crystal; symmetry; case; expt.; method; result
CuSr2O2Cl; R-3m, #166; -; -; Boltzmann equation in r2SCAN; "share of the lattice thermal conductivity that is tunnelling between modes at 300 K by the Boltzmann equation in r2SCAN 3.00 %; ratio of the best direction's lattice thermal conductivity to the worst's at 300 K by the Boltzmann equation in r2SCAN 1.23; lattice thermal conductivity in its worst direction at 300 K by the Boltzmann equation in r2SCAN 3.97 W/(m K); mean width of the phonons, as a share of their frequency, at 300 K by the Boltzmann equation in r2SCAN 1.80 %; mean lattice thermal conductivity in r2SCAN at 300 K 4.58 W/(m K)"
Y2CSe; R-3m; temperature: 600, bands: hse06, doping: 19; -; Boltzmann transport with scattering in proportion to the density of states (r2SCAN's bands fitted to HSE06's, with spin-orbit coupling); "Seebeck coefficient with 10¹⁹ electrons per cm³ at 600 K, with scattering in proportion to the density of states -254 μV/K; Seebeck coefficient with 10¹⁹ holes per cm³ at 600 K, with scattering in proportion to the density of states 176 μV/K"
Zn2GeO4; R-3, #148; -; refractive index = 1.769 (at 589 nm, middle principal value); r2SCAN with independent particles and HSE06's gap, at long wavelengths; "long-wave birefringence by independent particles 0.023; long-wave refractive index by independent particles 1.74"
pyrochlore Ti2Lu2O7; -; -; -; an optimally tuned hybrid with spin-orbit coupling; calculated band gap 4.68 eV
Bi24Sb2O41; P222, #16; -; -; DFT-r2SCAN; "density 8.87 g/cm³; energy above competing phases 35 meV/atom; cohesive energy 3.93 eV/atom"
PtBa; Cmcm, #63; -; -; DFT-r2SCAN; "density 9.33 g/cm³; energy above competing phases 50 meV/atom; cohesive energy 4.70 eV/atom; states at Fermi level 0.08 per eV per atom"
IrAgK2Br6; P-3m1, #164; -; -; r2SCAN+rVV10; net moment 0.00 μB/atom
Fe5Ga3; I4/mmm; -; -; DFT-r2SCAN; "largest atomic moment 2.80 μB; magnetisation 1.44 T; size of the spin polarisation at Fermi level 29 %; lead of parallel spins over the best other order 27 meV per magnetic atom"